{"compound": "ZrTi₃Ge₂(1 0 0)", "space_group": "I4mm", "system": "d_slab = 7.4 Å", "method": "DFT-r2SCAN", "electron work function [eV]": 3.81}